Simulation summary

Crystal	Space group	Theory	Average Bader volume of Ag [Å^3]	Average Bader volume of Ge [Å^3]	Average Bader volume of O [Å^3]
silver metagermanate	Cmc21	r2SCAN meta-GGA	18.4	7.8	13.6